Calculated properties

formula & case & functional & remark & adsorption energy difference from the bare surface (positive if weaker) [eV] \\
\hline
CH3CH(CH3)OH adsorbed on Mo(110) precovered with 1.7 C6H6 per nm² & 1.75 nm² cell & optB88-vdW//rev-vdW-DF2 & the same calculation in rev-vdW-DF2 missed its lab check on clean surfaces; the clean surface's cell may differ in width & 0.16 \\
MoCl$_5$ adsorbed on H-precovered (14.8 nm⁻²) Si-terminated Mo$_3$Si(110) & 1.35 nm² of surface per periodic cell & r2SCAN+rVV10//rev-vdW-DF2 & the same calculation in rev-vdW-DF2 missed its lab check on clean surfaces; the layer rearranges into a higher form than its reference, and a lower one may exist; it may split as it lands & 0.30 \\
RhCl(PF3)2 adsorbed on Rh(211) precovered with 4.5 Si per nm² & 1.78 nm² cell & r2SCAN+rVV10//rev-vdW-DF2 & the same calculation in rev-vdW-DF2 missed its lab check on clean surfaces; a bond is so stretched that an adsorbate may be little more than its pieces; it may split as it lands; an adsorbed state may be short-lived; the slab's lower magnetic state isn't used & 0.10 \\
Si$_3$H$_8$ on Co/Si-terminated CoSi(100) with 4.3 preadsorbed PF$_3$ per nm² & 1.17 nm² of surface per periodic cell & RPBE//rev-vdW-DF2 & the same calculation in rev-vdW-DF2 missed its lab check on clean surfaces; an adsorbate has partly split; an adsorbed state may be short-lived; it may split as it lands & 2.17 \\